Simulation summary

r2SCAN predicts that wurtzite-derived Mg₂PN₃ has a Hill-averaged shear modulus GH of 96.38 GPa, an E_VRH of 242.1 GPa, a Poisson's ratio (Voigt–Reuss–Hill average) of 0.256, a longitudinal sound speed in the polycrystalline material of 9.676 km/s and a transverse elastic wave velocity in the polycrystal of 5.540 km/s.
MACE-MPA-0 (machine-learned potential) gives rhombohedral perovskite potassium niobate a Hill-averaged shear modulus GH of 29.07 GPa, an E_VRH of 79.14 GPa, an elastic stiffness coefficient c11 of 177.5 GPa, an elastic stiffness coefficient c12 of 67.25 GPa, an elastic stiffness coefficient c13 of 44.90 GPa and an elastic stiffness coefficient c33 of 187.8 GPa.
Stillinger-Weber (force field) gives orthorhombic Zn₆SSe₂Te₃ (space group Aem2, No. 39) a Hill-averaged shear modulus GH of 32.45 GPa, an E_VRH of 85.70 GPa, a Γ-point frequency of the computational cell's topmost phonon branch of 408.3 cm⁻¹, an energy relative to the Pmm2 ordering of -0.750 meV/atom, a Poisson's ratio (Voigt–Reuss–Hill average) of 0.321 and a longitudinal sound speed in the polycrystalline material of 4.812 km/s.
MACE-MPA-0 (machine-learned potential) predicts that rhombohedral BeCd₃S₂Te₂ (space group R3m, No. 160) has a Hill-averaged shear modulus GH of 15.97 GPa, an E_VRH of 43.03 GPa, an elastic stiffness coefficient c11 of 68.40 GPa, an elastic stiffness coefficient c12 of 31.94 GPa, an elastic stiffness coefficient c13 of 33.35 GPa and an elastic stiffness coefficient c33 of 93.47 GPa.
SevenNet-l3i5 (machine-learned potential) gives trigonal Hf₄Ga₂GeC (space group P3̄m1, No. 164) a Hill-averaged shear modulus GH of 38.44 GPa, an E_VRH of 104.1 GPa, an elastic stiffness coefficient c11 of 159.1 GPa, an elastic stiffness coefficient c12 of 94.83 GPa, an elastic stiffness coefficient c13 of 101.0 GPa and an elastic stiffness coefficient c33 of 155.1 GPa.
r2SCAN gives trigonal MgZn₃SSe₃ (space group P3m1, No. 156) a Hill-averaged shear modulus GH of 25.84 GPa, an E_VRH of 68.19 GPa, an elastic stiffness coefficient c11 of 99.80 GPa, an elastic stiffness coefficient c12 of 47.08 GPa and an elastic stiffness coefficient c13 of 37.71 GPa.
SevenNet-l3i5 (machine-learned potential) predicts that Fe6Co2Pt3Ni (space group Amm2) has a Hill-averaged shear modulus GH of 61.28 GPa, an E_VRH of 166.4 GPa, a Poisson's ratio (Voigt–Reuss–Hill average) of 0.358, a longitudinal sound speed in the polycrystalline material of 4.809 km/s, a transverse elastic wave velocity in the polycrystal of 2.264 km/s and a Debye temperature (elastic) of 325.2 K.
PBEsol predicts that Li2USe3 (space group C2/m) has a Hill-averaged shear modulus GH of 22.00 GPa, an E_VRH of 55.43 GPa, a highest spin moment of any atom of 1.864 μ_B, a Poisson's ratio (Voigt–Reuss–Hill average) of 0.260, a longitudinal sound speed in the polycrystalline material of 3.280 km/s and a transverse elastic wave velocity in the polycrystal of 1.869 km/s.
PET-OMat-S (machine-learned potential) predicts that rhombohedral Fe₆IrAl (space group R3̄m, No. 166) has a Hill-averaged shear modulus GH of 69.86 GPa, an E_VRH of 181.3 GPa, an elastic stiffness coefficient c11 of 279.8 GPa, an elastic stiffness coefficient c12 of 98.67 GPa, an elastic stiffness coefficient c13 of 72.88 GPa and an elastic stiffness coefficient c33 of 297.7 GPa.
PET-OMat-S (machine-learned potential) predicts that trigonal TiMo₂Si₃C₆ (space group P3m1, No. 156) has a Hill-averaged shear modulus GH of 66.31 GPa, an E_VRH of 178.2 GPa, an elastic stiffness coefficient c11 of 299.8 GPa, an elastic stiffness coefficient c12 of 114.8 GPa, an elastic stiffness coefficient c13 of 130.1 GPa and an elastic stiffness coefficient c33 of 379.4 GPa.
PET-OMat-S (machine-learned potential) gives tetragonal Ru₈Cu (space group I4/mmm, No. 139) a Hill-averaged shear modulus GH of 147.9 GPa, an E_VRH of 373.7 GPa, an elastic stiffness coefficient c11 of 466.4 GPa, an elastic stiffness coefficient c12 of 126.2 GPa, an elastic stiffness coefficient c13 of 195.8 GPa and an elastic stiffness coefficient c33 of 403.2 GPa.
PET-OMat-S (machine-learned potential) predicts that Hf2Cr (space group C2/m) has a Hill-averaged shear modulus GH of 44.52 GPa, an E_VRH of 119.6 GPa, a Poisson's ratio (Voigt–Reuss–Hill average) of 0.344, a longitudinal sound speed in the polycrystalline material of 3.903 km/s, a transverse elastic wave velocity in the polycrystal of 1.904 km/s and a Debye temperature (elastic) of 241.1 K.